Simulation summary

Task: estimate the optB88-vdW result for BaRhIrSn₂ [I4̄m2].
Answer: mean density of states in a window of roughly ±0.2 eV centred on E_F 0.435 states/eV per atom

Task: estimate the HSE06 result for AuGaSe₂ [P4₂/m].
Answer: enthalpy of formation -0.5 eV/atom

Q: What does rev-vdW-DF2 give for VMo₂TaTe₈ [P3m1]?
A: The average volume per atom is 26 Å3/atom.

Task: estimate the MACE-MPA-0 (machine-learned potential) result for Sr2BaNbO6 [C2/m].
Answer: average volume per atom 17 Å3/atom

Q: What does MACE-MPA-0 (machine-learned potential) give for In₃Ga₂As₃Sb₂ [Imm2]?
A: The Hill shear modulus is 21.24 GPa, the VRH Young's modulus is 55.57 GPa, the Poisson's ratio (Hill) is 0.308, the estimated Vickers hardness (empirical correlation) is 3.207 GPa, the v_L (polycrystal) is 3.795 km s⁻¹ and the polycrystalline transverse sound velocity is 1.998 km s⁻¹.

Task: estimate the r²SCAN+D3(BJ) result for scandium thiophosphate [P1̄] ((001)-plane biaxial strain: -2.25%).
Answer: average volume per atom 21 Å3/atom

Task: estimate the HSE06 result for Ta5C3P2 [R-3m] (+3% uniaxial strain along [0001]).
Answer: computed bandgap 0.0 eV

Task: estimate the GAM result for Mn₂CrSnS₆ [R3] (remark: doubtful: it includes the strain energy of another functional's geometry).
Answer: enthalpy of formation -0.4 eV/atom

Q: What does rev-vdW-DF2 give for zirconium ditelluride [P6₃mc] (+1.2% strain applied along the [112̄0] axis)?
A: The average volume per atom is 31 Å3/atom.

Q: What does GFN1-xTB (tight binding) give for Ga₆P₄SbAs [C222]?
A: The average volume per atom is 24 Å3/atom.

Q: What does HSE12s give for Sn₂GeSeTe₂ [P3m1] ((0001)-plane biaxial strain: -1%)?
A: The computed bandgap is 0.4 eV.

Q: What does RS-DDH give for gallium vanadate [P2/c] (using the GaTaO₄ cell parameters)?
A: The computed bandgap is 2.6 eV.

Task: estimate the r²SCAN result for ZrTiFe₂Ir₂Al₂ [P4̄m2].
Answer: hole effective mass m_h* harmonically averaged over directions 0.329 m₀

Task: estimate the r²SCAN+rVV10 result for SnNbPt2Se8 [P2/m].
Answer: bulk modulus B 37 GPa

Q: What does PBEsol give for KAg₂PSe₄ [I222] (using the KAu₂PSe₄ cell parameters)?
A: The hole effective mass m_h* harmonically averaged over directions is 0.349 m₀.

Task: estimate the M06-SX result for moschelite (mercurous iodide) [I4/mmm] (under 0.5 GPa).
Answer: computed lowest direct bandgap 2.814 eV

Task: estimate the r²SCAN+SOC result for Zr₄AuIn₃ [P4/mmm].
Answer: enthalpy of formation -0.5 eV/atom

Q: What does rSCAN give for cadmium pyroarsenate [P1̄]?
A: The computed lowest direct bandgap is 2.746 eV.

Q: What does HSE06 give for PtGe₆S₂Se₅ [C2/m]?
A: The computed bandgap is 0.2 eV.

Q: What does BEEF-vdW give for VNi2Te6 [C2/m] (remark: doubtful: it includes the strain energy of another functional's geometry)?
A: The enthalpy of formation is -0.2 eV/atom.

Task: estimate the HSE06 result for Pb₂ZnSnTe₄ [P2/m] (using the Pb₂CdSnTe₄ cell parameters).
Answer: mean density of states in a window of roughly ±0.2 eV centred on E_F 0.052 states/eV per atom

Q: What does LDA give for vanadium monoselenide [P6₃/mmc] (remark: not the ground state)?
A: The magnetization M is 1.2 μB per atom.

Task: estimate the HSE06 result for CuCoC4N4Se4 [I-4].
Answer: magnetization M 0.3 μB per atom

Task: estimate the r²SCAN+D3(BJ) result for C₂₈H₁₂F₄N₄O₂S₂ [P1̄] (remark: doubtful).
Answer: hole effective mass m_h* harmonically averaged over directions 1.635 m₀